Computed values

| Crystal | System | Method | Remark | Result |
|---|---|---|---|---|
| low quartz (silicon dioxide) | Cr at an interstitial site | DFT (r2SCAN) | a lower state may be missing | unpaired electron number in the q = +3 state 3; unpaired electron number in the q = +2 state 4; unpaired electron number in the q = +1 state 5; unpaired electron number in the q = 0 state 4; unpaired electron number in the q = -2 state 4; on-site magnetic moment of Cr in the +3 charge state, integrated over the PAW sphere 2.68 Bohr magnetons |
| interstitial oxygen in amorphous InGaZnO4 | at a site where it rests at charge 0 as a peroxide ion, with O bonded to In at 2.22 Å, and O bonded to Ga at 1.92 Å, Ga at 2.08 Å, In at 2.39 Å | DFT (r2SCAN) | a learned potential made the glass; not checked against measurements, and a related check on crystals missed; a single hole may be bound too weakly; one site in one model; includes a lasting rearrangement of the glass | effective correlation energy U_eff 0.14 eV |
| clean RuAl(110) | surface Al atom (bonded to 6 Ru and 4 Al, and to Ru of the adsorbate; level with the adsorbate-free surface's top heavy atom; one of 2 alike) beside reacted RuCp2 (split into C10H9Ru (on Al and Ru) and H (on Ru)), adsorption density 1.00 nm⁻² | r2SCAN ΔSCF on r2SCAN+rVV10 geometries | its lab check passed, but had no case like this; its calibration, in a metal, may not carry over; other products may be lower | Al 2p3/2 binding energy (referenced to the Fermi level, calibrated to one measured line) 72.01 eV |
| an adlayer of NH on Si-terminated PtSi(011) (axes b < a < c) | 1.58 nm² cell | optB88-vdW//rev-vdW-DF2 | not checked against measurements; the surface itself rearranges; lies above a mixture of thinner and denser layers in rev-vdW-DF2 | mean energy of formation per adsorbate from NH3(g) and H2(g) at 5.1 per nm² 0.20 eV; mean energy of formation per adsorbate from NH3(g) and H2(g) at 10.8 per nm² 0.38 eV |
| reaction Co(CH2CHCH2)* → Co* + CH2CHCH2* on Si-terminated CoSi2(111) | - | RPBE//rev-vdW-DF2 | - | Ea from the adsorbed reactant 0.90 eV |
| substitutional defect N_Se in an unsupported 1T-HfSe2 sheet one monolayer thick | - | hybrid DFT (HSE06) | - | stable charge state at midgap Fermi level -1 e; maximum stable charge state 0.00 e; stable charge state, min. -1 e |
| gaseous Re(OH)2 | name: dihydroxorhenium | r2SCAN-D4//ωB97X-D3(BJ) | a ground state's spin is unsure | doublet-state electronic energy with respect to the quartet state 0.03 eV; quartet-to-sextet electronic energy change 0.09 eV |
| amorphous Al2O3 with 7.2 OH per nm² | reaction O-H* + Hf(MeCp)2Me(OMe) → O-Hf(MeCp)2(OMe)* + CH4 (Hf(MeCp)2Me(OMe) = methoxo(methyl)bis(methylcyclopentadienyl)hafnium), 2.22 nm² cell | optB88-vdW//r2SCAN+rVV10 | r2SCAN+rVV10 missed its lab check on barriers; includes a rearrangement of the surface; one patch of a glass that a learned potential made; the slab has a lower form | activation energy from the adsorbed state 0.65 eV |